With one-shot HSE06 on r²SCAN+rVV10 orbitals and geometries, we obtain for a slab model of the orthorhombic Pca21 ZrO2 (100) surface (free-standing, 4 cation layers) (polar c axis, bare surfaces) (remark: not checked against measurements) an E_rel of the parent crystal (reference: bulk monoclinic P21/c) of 62.4 meV per cation.
Calculations on a slab model of the orthorhombic Pca21 Hf0.5Zr0.5O2 (011) surface (free-standing, 4 cation layers) (polar axis along c, alternating Hf and Zr planes, clean surfaces) with one-shot HSE06 on r²SCAN+rVV10 orbitals and geometries (remark: not checked against measurements) yield an E_rel of the parent crystal (reference: bulk monoclinic P21/c) of 66.1 meV per cation.
Calculations on a free-standing (011) film of 10 cation layers cut from polar orthorhombic (Pca21) HfO2 (polar axis c, bare) with one-shot HSE06 on r²SCAN+rVV10 orbitals and geometries (remark: not checked against measurements) yield an E_rel of the parent crystal (reference: bulk monoclinic P21/c) of 71.9 meV per cation.